Calculations on the reactant complex of the protolysis reaction Ta(N(CH$_{3}$)$_{2}$)5 + HCOOH → Ta(N(CH$_{3}$)$_{2}$)4(HCOO) + HN(CH$_{3}$)$_{2}$ in the gas phase (spin multiplicity 1) with PBE0-D3(BJ)//ωB97X-D3(BJ) (remark: not checked against measurements) yield an enthalpy at 298 K relative to the separated reactants of -38.6 kJ/mol.
Calculations on the recoil ejection of SiF2 from the surface of rearranged form of amorphous SiO2 with OH, then modified (added HF: 2.8 per nm²) (kick along the outward normal to the group SiF2 as a whole, which has 2 Si-O bonds to the surface and whose Si lies 3.09 Å below the highest atom, 1.45 nm² cell at 0 K, one trajectory after a recoil of 20.83 eV, the departing fragment being the kicked atoms with any ligands that hung on them, less any that have broken away) with r²SCAN molecular dynamics (remark: a learned potential made the glass) yield a magnetic moment within the departing fragment's atomic spheres (at 105.17 fs) of 0.00 μB.
With rev-vdW-DF2, we obtain for an ordered monolayer of the amine C6H7N (R-NH2 → RNH2*, R = phenyl) on bare MgO(100) surface (surface density 4.55 molecules per nm², 2 in each cell) (remark: not checked against measurements; not every molecule is bonded to the surface) a reaction energy per molecule (from the uncoated surface and the gas, negative if favourable) of -0.87 eV and a reaction energy per area (from the uncoated surface and the gas, negative if favourable) of -4.0 eV/nm².
Calculations on the reaction Al(CH3)3(g) + H* → Al(CH3)2* + CH4(g) (exchange with a surface group; the two bonds swap partners) at a surface Si atom on H-saturated 3C-SiC(001) (2×1) surface (surface cell area 1.52 nm²) with RPBE//r²SCAN+rVV10 (remark: not checked against measurements) yield an activation barrier (from the adsorbed state) of 1.43 eV, a transition-state energy (relative to the separated reactants) of 1.69 eV, a reverse barrier (from the adsorbed products) of 1.71 eV and an overall barrier (largest rise from any state to a later one, desorption included) of 1.69 eV.
With r²SCAN on HSE06 geometries, we obtain for S on Si's site next to Sb on Si's site in diamond cubic Si (Fd-3m) (charge 0, spin 1/2, about C3v symmetry, nucleus: Sb with 3 Si at 2.54 Å, part of the defect, 3.87 Å from the atom with the most spin) (remark: the cell is far too small for this state) a quadrupole coupling eQVzz/h of ¹²¹Sb of 233 MHz and a net spin on the atom (in its Voronoi cell) of 0.007 electrons.
With RPBE//rev-vdW-DF2, we obtain for the reaction Ni(CH3C(O)CHC(CH2)O)(acac)* → Ni(acac)* + CH3C(O)CHC(CH2)O* on Al-terminated NiAl(100) (acac: acetylacetonate) (remark: this method puts whole depositions too far uphill) a reaction energy (each species adsorbed separately) of -1.18 eV.
With r²SCAN, we obtain for an O atom (bonded to 1 In, 2 Ga and 1 Zn; 3.65 Å from the defect) at an O vacancy (charge +2; the missing O was bonded to 1 In and 2 Zn; nearest metals Zn at 2.0 Å, In at 2.0 Å, Zn at 2.1 Å, Ga at 3.5 Å and In at 3.7 Å) in In-Ga-Zn oxide (amorphous, 1:2:1 metal atomic ratio) (remark: such values missed their lab check; a learned potential made the glass; includes a lasting rearrangement of the glass) a quadrupole coupling C_Q of ¹⁷O of -2.53 MHz and a field-gradient asymmetry η of 0.85.
With r²SCAN-D4//ωB97X-D3(BJ), we obtain for the pre-reaction complex of the gas-phase ligand exchange NbH$_{3}$Cl$_{2}$ + AlH$_{3}$ → NbH$_{4}$Cl + AlH$_{2}$Cl (spin multiplicity 1) (remark: not checked against measurements) an enthalpy at 298 K relative to the separated reactants of -146.9 kJ/mol.
Calculations on gaseous TaFCl2 (name: dichlorofluorotantalum) with G0W0@ωB97X-D3(BJ)//ωB97X-D3(BJ) (remark: not checked against measurements; a ground state's spin is unsure; spin-contaminated) yield a binding energy of occupied level 1 (counted from the highest, with levels of like energy grouped) of 7.7 eV, a binding energy of occupied level 2 (counted from the highest, with levels of like energy grouped) of 12.7 eV, a binding energy of occupied level 3 (counted from the highest, with levels of like energy grouped) of 13.1 eV, a binding energy of occupied level 4 (counted from the highest, with levels of like energy grouped) of 13.7 eV, a binding energy of occupied level 5 (counted from the highest, with levels of like energy grouped) of 14.5 eV and a binding energy of occupied level 6 (counted from the highest, with levels of like energy grouped) of 16.2 eV.
Calculations on an O atom (in C7H12HfNO; bonded to H and Hf, and to Hf of the surface) of the adsorbed product of the step O-Hf(C5H5)(NMe2)2* + H2O → O-Hf(C5H5)(NMe2)(OH)* + HNMe2 (earlier: HfCp(NMe2)3 binds at O-H and loses NMe2 as HNMe2) on OH-terminated amorphous HfO$_{2}$ (6.7 OH nm⁻²) (surface concentration Γ = 0.84 nm⁻²) with r²SCAN ΔSCF on r²SCAN+rVV10 geometries (remark: not checked against measurements; one small patch, and a learned potential made the glass; the product may have lower forms) yield a core-level O 1s binding-energy shift (relative to O bonded to 2 H in gaseous H2O) of -3.54 eV, an initial-state part of the O 1s shift (relative to O bonded to 2 H in gaseous H2O) of -0.33 eV and a final-state (screening) part of the O 1s shift (relative to O bonded to 2 H in gaseous H2O) of -3.21 eV.
Calculations on an O atom (of a hydroxyl; neighbours Ga at 1.99 Å (which has 5 O), Ga at 2.01 Å (6 O), In at 2.31 Å (6 O); H at 1.022 Å; 1.02 Å from the defect) at interstitial H (charge +1; as a hydroxyl; nearest metals Ga at 2.4 Å, Ga at 2.4 Å, Ga at 2.4 Å, In at 2.8 Å and In at 2.9 Å) in amorphous oxide of In and Ga in the atomic ratio 2:1 (broadened by 1 eV, energy scale aligned to the experimental peak of ZnO) with r²SCAN with a full core hole (remark: not checked against measurements; a learned potential made the glass) yield a peak cross-section of the O K-edge absorption (1st of 2 peaks) of 0.84 Mb and a peak cross-section of the O K-edge absorption (2nd of 2 peaks) of 1.22 Mb.
Calculations on the reaction BCl3 → BCl2* + Cl* (dissociative adsorption) on clean α-Al$_{2}$O$_{3}$(0001) surface (surface cell area 1.37 nm²) with transition-state theory on HSE06-D3(BJ)//r²SCAN+rVV10 (remark: r2SCAN+rVV10 missed its lab check on barriers) yield a log10 of the rate constant of crossing the barrier in s⁻¹ (from the adsorbed state, 100 °C) of 11.6, a log10 of the rate constant of crossing the barrier in s⁻¹ (from the adsorbed state, 200 °C) of 11.9, a log10 of the rate constant of crossing the barrier in s⁻¹ (from the adsorbed state, 300 °C) of 12.1 and a log10 of the rate constant of crossing the barrier in s⁻¹ (from the adsorbed state, 400 °C) of 12.2.
Calculations on the gas-phase oxidative addition MoHCp(CO)2 + CH3CH2I → MoH(C2H5)CpI(CO)2 with transition-state theory with Eckart tunneling on r²SCAN-D4//ωB97X-D3(BJ) (remark: the same calculation in ωB97M-V missed its lab check on rates; may be far slower at low pressure; backside and radical paths weren't searched) yield a log10 of the rate constant in cm³ molecule⁻¹ s⁻¹ (100 °C, high-pressure limit) of -17.0, a log10 of the rate constant in cm³ molecule⁻¹ s⁻¹ (200 °C, high-pressure limit) of -16.7, a log10 of the rate constant in cm³ molecule⁻¹ s⁻¹ (300 °C, high-pressure limit) of -16.5 and a log10 of the rate constant in cm³ molecule⁻¹ s⁻¹ (400 °C, high-pressure limit) of -16.3.
Calculations on a 2-atom Ti cluster on monolayer WS2 (lowest form found, unreacted with the surface) with r²SCAN+rVV10 (remark: this method missed its lab check; the intact adatom is only metastable; rests on an intact structure that is metastable against reacting with the surface) yield a binding energy per atom against isolated adatoms (positive if bound) of 0.57 eV and an energy to detach one atom as an isolated adatom of 1.14 eV.
Calculations on the reaction Ta(NH2)(Cp)* → TaCp(NH)* + H* on N-terminated ε-TaN(10-11) with r²SCAN+rVV10//rev-vdW-DF2 (remark: the same calculation in rev-vdW-DF2 missed its lab check; the barrier may be too low, as DFT didn't follow the whole path) yield an activation barrier from the adsorbed reactant of 0.50 eV.
Calculations on polar orthorhombic (Pca21) HfO$_{2}$ with Al on 12.5% of the cation sites and compensating vacancies on 3.12% of the O sites ((001) epitaxial film, biaxial strain of 0%, alloy modelled by one Hf$_{28}$Al$_{4}$O$_{62}$ SQS, spatially uniform switching via a tetragonal structure) with r²SCAN+rVV10 (remark: not checked against measurements; a more distorted form of the stress-free polar phase is lower; the tetragonal structure is distorted) yield an energy of the reversed state relative to the start, with the dopants left in place of 11.8 meV per formula unit and a spontaneous polarization (half the charge switched along c) of 33.4 μC/cm².
Calculations on Cl on O's site next to Hf on Zr's site in monoclinic ZrO2 (P21/c) (charge 0, spin 1/2, on the O site with 3 Zr at a mean 2.09 Å, about C1 symmetry, nucleus: Cl with 1 Hf at 2.42 Å, 2 Zr at 2.44 to 2.59 Å and 3 O at 2.65 to 2.70 Å, part of the defect, 2.44 Å from the atom with the most spin) with HSE (remark: the sign means little, as η is near 1) yield a quadrupole coupling eQVzz/h of ³⁵Cl of 10.1 MHz and a field-gradient asymmetry η of 0.93.
Calculations on the reaction GaCl3(PEt3)* + 3 H* (on O) → Ga vacancy holding 3 H + GaCl3(PEt3)(g) at a top Ga atom (originally bonded to 3 O) on adsorbate-free β-Ga$_{2}$O$_{3}$(010) (surface unit cell of 1.37 nm²) with ωB97M-V//r²SCAN+rVV10 (remark: not checked against measurements; a state may be metastable; the surface is metastable, as it has a lower form) yield a desorption energy of the etch product of 3.23 eV.
Calculations on an O atom (bonded to 3 In; 3.09 Å from the defect) at an O vacancy (charge 0; the missing O was bonded to 3 In and 1 Ga; nearest metals Ga at 1.6 Å, In at 2.1 Å, In at 2.3 Å, In at 2.6 Å and In at 3.2 Å) in amorphous In-Ga oxide (In:Ga = 1:1) with HSE06 on r²SCAN geometries (remark: such values missed their lab check; a learned potential made the glass) yield a quadrupole coupling C_Q of ¹⁷O of 6.38 MHz.
With ωB97M-V/SMD//B3LYP-D4, we obtain for the aqueous cleavage of the Si-C bond of SiF3-C≡CH (a cluster model of a low-k film, as made or after a plasma) by water (extra explicit H2O: 3, medium: pure water, mechanism: associative) (remark: this method missed its lab check; no saddle was found, so a constrained structure stands in for it) an electronic energy of the first transition state relative to the separated reactants (Si-O forms) of -20.1 kJ/mol.
With r²SCAN-D4/SMD//B3LYP-D4, we obtain for the aqueous oxidation of the Ge-H bond of GeH2(GeH3)-H (a cluster model of germanium) by H2O2 with F⁻ (3 further explicit waters, etchant at 1 mol/L, its parts already together, one-step oxidation) (remark: this method missed its lab check) a Gibbs energy of the reactant complex relative to the separated reactants (25 °C) of 24.6 kJ/mol, a Gibbs energy of the transition state relative to the separated reactants (Ge-O forms, H-O forms, Ge-H breaks, O-O breaks and H transfer, 25 °C) of 96.9 kJ/mol and a Gibbs energy of the product complex relative to the separated reactants (25 °C) of -336.2 kJ/mol.
Calculations on adsorbed Pd cluster of size n = 4 on Ag(111) (putative global minimum, unreacted with the surface) with RPBE (remark: the same calculation in r2SCAN+rVV10 missed its lab check; rests on an intact structure that is metastable against reacting with the surface) yield a binding energy per atom against isolated adatoms (positive if bound) of 0.35 eV, an energy to detach one atom as an isolated adatom of 0.55 eV, a binding energy per atom against free atoms (positive if bound) of 2.42 eV and an energy to split into adsorbed clusters of 2 and 2 atoms of 0.78 eV.
With r²SCAN+rVV10, we obtain for the etch step SF6(g) → F (on 2 Au) + SF5 (on 2 Au), where the SF5 is held only through its F, with no bond from its S to the surface (SF6 breaking its S-F bond) on clean Au(111) surface (surface unit cell of 1.16 nm²) (remark: not checked against measurements) an adsorption energy before reaction (negative if bound) of -0.29 eV and a reaction energy (from the separated reactants to the product) of 0.15 eV.
With r²SCAN, we obtain for H interstitial in amorphous In-Al-Zn-O (In:Al:Zn = 3:1:2) (mean over samples) (remark: a learned potential made the glass; not checked against measurements; the RPA puts such levels lower in energy; some of its traps are shallow in r2SCAN, and may ionise in a larger cell) a transition level below conduction band (+1/-1, between each charge's most stable site) of -0.77 eV.
With DD-PBE0 on HSE06 geometries, we obtain for a Co-on-Si substitution (CoSi) in sinoite (disilicon dinitride oxide) (charge -1, spin 2, about C1 symmetry, nucleus: N with 2 Si at 1.68 Å and 1 Co at 1.88 Å, 1.88 Å from the atom with the most spin) an isotropic ¹⁴N hyperfine coupling a of 7.61 MHz, an axial ¹⁴N hyperfine coupling b (A∥ = a + 2b) of -1.40 MHz, a quadrupole coupling eQVzz/h of ¹⁴N of -1.00 MHz and a net spin on the atom (in its Voronoi cell) of 0.186 electrons.
Calculations on H interstitial in amorphous Ga-Zn-O (Ga:Zn = 1:1) (structure 5, 162 atoms per cell) with DD-PBE0 (remark: a learned potential made the glass; the activation energy is too high, to judge by measurements) yield a long-range migration barrier from the deepest site (charge +1) of 1.07 eV.
Calculations on a hydroxyl's O at interstitial H (charge +1) in amorphous Ga-Zn oxide (Ga:Zn = 2:1) with LAK on r²SCAN geometries (remark: such values missed their lab check; a learned potential made the glass; some sites include a lasting rearrangement of the glass) yield a size of the quadrupole coupling C_Q of ¹⁷O (mean over 32 sites) of 5.98 MHz, a size of the quadrupole coupling C_Q of ¹⁷O (lowest of 32 sites) of 3.66 MHz, a size of the quadrupole coupling C_Q of ¹⁷O (highest of 32 sites) of 7.48 MHz, a scatter (1σ) of the size of the quadrupole coupling C_Q of ¹⁷O (over 32 sites) of 0.82 MHz, a size of the quadrupole coupling C_Q of ¹⁷O (mean over the 12 sites where it's bonded to 2 Ga) of 6.32 MHz and a size of the quadrupole coupling C_Q of ¹⁷O (mean over the 10 sites where it's bonded to 1 Ga and 1 Zn) of 6.30 MHz.
Calculations on a surface Ru atom (bonded to 6 Al and 4 Ru, and to Ru of the adsorbate; 0.1 Å above the adsorbate-free surface's top heavy atom; Ru-Al 2.53 to 2.63 Å, Ru-Ru 2.98 to 3.10 Å, Ru-adsorbate Ru 3.02 Å) beside intact adsorbed (benzene)(1,3-cyclohexadiene)ruthenium on bare RuAl(110) surface (surface concentration Γ = 1.00 nm⁻²) with r²SCAN ΔSCF on r²SCAN+rVV10 geometries (remark: its lab check passed, but had no case like this; partly dissociated, with a bond stretched by over 18%; at best metastable, as a reacted form is lower) yield a core-level Ru 3d5/2 binding-energy shift (relative to the substrate's own line) of 0.00 eV, an initial-state part of the Ru 3d5/2 shift (relative to the substrate's own line) of 0.11 eV and a final-state (screening) part of the Ru 3d5/2 shift (relative to the substrate's own line) of -0.11 eV.
With PBEsol on r²SCAN geometries, we obtain for an extra Ru atom in amorphous Ru80P20 (relaxed from the largest voids, mean over sites) (remark: not checked against measurements; a learned potential made the glass) a solution energy (against bulk Ru) of 0.67 eV.
With GGA-PBEsol, we obtain for the band of the torsion of CH3 bonded to N (mixed with the skeletal bend at N bonded to two C and In; skeletal bend at In bonded to N and three P; one mode per cell) at the reacting site after the step SiMe3(NMe2) → SiMe3* + NMe2* on bare InP(110) surface (1.5 nm² supercell) (remark: not checked against measurements; the product may have lower forms; rough, from few k-points) an infrared intensity (per cell, summed over both in-plane directions) of 1.9 km/mol.
With G0W0@ωB97X-D3(BJ)//ωB97X-D3(BJ), we obtain for gaseous GaHEt (name: ethylhydridogallium) (remark: not checked against measurements) a binding energy of occupied level 7 (counted from the highest, with levels of like energy grouped) of 14.0 eV, a binding energy of occupied level 8 (counted from the highest, with levels of like energy grouped) of 14.9 eV, a binding energy of occupied level 9 (counted from the highest, with levels of like energy grouped) of 15.3 eV, a binding energy of occupied level 10 (counted from the highest, with levels of like energy grouped) of 20.2 eV, a binding energy of occupied level 11 (counted from the highest, with levels of like energy grouped) of 24.0 eV and a binding energy of occupied level 12 (counted from the highest, with levels of like energy grouped) of 26.0 eV.
Calculations on interstitial H in zinc-blende AlAs (F-43m) (net spin 1 μB at charge 0 and 0 μB at charge -1) with HISS + one-dimensional multiphonon theory with HSE06 coupling (remark: one charge is never the lowest (negative U); from an extrapolated curve; such values missed their lab check badly, and real capture can be far faster) yield a direct multiphonon capture cross-section at 300 K (electron capture at charge 0) of 4e-16 cm².